Calculated properties

formula & symmetry & theory & direct-transition absorption onset at α = 1 × 10⁴ cm⁻¹ [eV] & calculated optical absorption onset relative to E$_{g}$ [eV] & direct-transition absorption onset at α = 10 × 10⁴ cm⁻¹ [eV] & direct optical absorption coefficient α at λ = 589 nm [per μm] & ideal PCE at 0.5 μm absorber thickness (direct transitions only) [%] \\
\hline
Li2MgGeBr6 & R3 & r2SCAN+rVV10 shifted to the HSE06 gap & 4.26 & 0.13 & 4.29 & 0.00 & 0.0 \\
C$_{3}$N$_{3}$Cl$_{3}$ (cyanuric chloride) & No. 15 & r2SCAN+rVV10 shifted to the HSE06 gap & 5.35 & 0.13 & 5.56 & 0.00 & 0.0 \\
hilgardite-3A (Ca2B5O9Cl·H2O) & P1 & r2SCAN shifted to the HSE06 gap & 7.81 & 0.75 & 8.40 & 0.00 & 0.0 \\
C12H12BiCl3N2 & P-1 & r2SCAN shifted to the HSE06 gap with spin–orbit coupling & 4.08 & 0.03 & 4.11 & 0.00 & 0.0 \\